Computed values

[GGA-PBE] Nd-Mg compound NdMg₃ (R3̄m), NM calculation: incompressibility = 37 GPa
[r²SCAN] sodium niobium selenide NaNbSe₂ (P6₃/mmc): calculated density = 5.57 g/cc, energy relative to competing phases = -31 meV atom⁻¹, cohesion energy = 4.34 eV per atom
[r2SCAN+rVV10] Mn2CoH5Se (I4mm): largest altermagnetic band splitting = 0.40 eV, average AM spin splitting = 0.090 eV, stabilization energy of the best altermagnetic state over the best non-altermagnetic state = 0.5 meV per magnetic atom
[GGA-PBE] Co-Be compound CoBe₂ (I4/mmm): enthalpy of formation = -0.27 eV per atom